Simulation summary

compound & system & method & remark & result \\
\hline
isolated Ag atom adsorbed on the bare (10-10) facet of wurtzite ZnO & - & PBEsol & the same calculation in r2SCAN+rVV10 missed its lab check on barriers & hopping diffusion barrier in the easiest direction 0.050 eV; hopping diffusion barrier in the second easiest direction 0.337 eV \\
As substituting for Si at the Σ3 (111)[1-10] symmetric tilt grain boundary in diamond-cubic Si & charge 0, one solute atom per 1.16 nm² & r2SCAN & not checked against measurements; a carrier is delocalized, so it depends on the cell's size & segregation energy from a substitutional site in bulk Si (negative if bound) (most stable site) -0.04 eV \\